a-In-Ga-O (cation ratio In:Ga = 2:1), O atom (neighbours Ga at 1.91 Å (which has 4 O), Ga at 1.98 Å (5 O), In at 2.27 Å (6 O), In at 2.40 Å (3 O); 2.51 Å from the defect) at an O vacancy with one H 2.6 Å away (charge -1; as H on metal; the missing O was bonded to 2 In and 1 Ga; the metals nearest to the vacant site are In at 1.4 Å, In at 1.9 Å, Ga at 2.2 Å, In at 3.4 Å and In at 3.4 Å) by r2SCAN (remark: not checked against measurements; a learned potential made the glass; metals trap two of the electrons, and in HSE06 such forms are almost never as stable as charge +1; without the cell's charged background, about 0.2 eV higher per unit of positive charge; with the core hole its sign may differ) => initial-state oxygen 1s core-electron binding energy minus its mean value in the film without defects 0.47 eV, initial-state O 1s core-level binding energy shift relative to the same atom in the defect-free structure 1.10 eV
hydroxylated bixbyite In₂O₃(111) surface with a bridging OH density of 3.4 nm⁻², reaction O-H* + O-In(acac)2* → (O)2In(acac)* + Hacac (later ligand exchange; following O-H* + In(acac)3 → O-In(acac)2* + Hacac; the grafted In is bonded to one O and one OH of the surface), in-plane supercell area 1.78 nm² by ωB97M-V//r²SCAN+rVV10 (remark: not checked against measurements; may be largely strain) => reaction energy with products at infinite separation 2.69 eV, ΔE(ads. products), pre-desorption reaction energy 1.57 eV, E_des (product) 1.13 eV
reactant complex of the gas-phase abstraction Al(CH3CH(CH3)O)(CH3)2 + F → Al(CH3C(CH3)O)(CH3)2 + HF, spin multiplicity 2 by ωB97X-D3(BJ) => distance between the C and H atoms whose bond is broken in the reaction 1.11 Å, Mayer bond index of the C-H bond that the reaction cleaves 0.93, d(F–H) for the bond formed by the reaction 3.40 Å, Mayer bond index of the F-H bond that the reaction creates 0.00
orthorhombic antipolar ZrO₂ (space group No. 61, Pbca) containing cerium on 12.5% of its cation sites, lattice-matched to the polar phase's (001) plane under -2% biaxial strain, own minimum-energy orientation, cation disorder from a single Zr₂₈Ce₄O₆₄ SQS by PBEsol (remark: not checked against measurements) => energy difference from the polar Pca2_1 film, E − E_film(Pca2_1) -29.4 meV per formula unit